Calculated properties

Calculations on a nanosheet of Ge1 Se1 Sn1 Te1 (P2_1/m) (2 monolayers) with DFT (LDA) yield a VBM depth below vacuum of 4.90 eV. With DFT-PBE, we obtain for a (10-10) film of InAs (about 8 Å thick) a VBM depth below vacuum of 4.93 eV. Calculations on the (100) facet of AlPO4 (aluminum orthophosphate) (I-4) (7.6 Å thick) with HSE06@PBE yield a VBM depth below vacuum of 9.77 eV. Calculations on a (100)-oriented ferroelectric orthorhombic hafnium dioxide surface (7.8 Å thick) with DFT-PBE yield a VBM depth below vacuum of 7.23 eV. Calculations on a (110)-oriented orthorhombic tin(II) sulfide surface (Pnma) (7.6 Å thick) with MS2 yield a VBM depth below vacuum of 5.18 eV. In experiments on SnS (Pnma), the ionisation energy is 4.71 eV (single crystal, 300 K, XPS). With HSE06@PBE, we obtain for the (11-20) surface of InGaAlAs3 (P3m1) (8.2 Å film) a VBM depth below vacuum of 5.47 eV. Calculations on a (110)-oriented zinc-blende gallium(III) nitride surface (F-43m) (6.4 Å thick) with DFT (LDA) yield a VBM depth below vacuum of 6.14 eV. When GaN (P63mc) is measured, the ionisation energy is 7.5 eV (p-type; sum of electron affinity and band gap). With DFT (LDA), we obtain for a (11-20)-oriented Al1 B1 N2 surface (R3m) (7.2 Å thick) a VBM depth below vacuum of 5.10 eV.